Simulation summary

| Crystal | Theory | Remark | Enthalpy barrier at 298 K with respect to the free reactants on the singlet potential energy surface [kJ/mol] |
|---|---|---|---|
| the gas-phase silylation SiHCl3 + SiH4 → SiH3SiCl3 + H2 | PW6B95-D3(BJ)//ωB97X-D3(BJ) | not checked against measurements | 276.8 |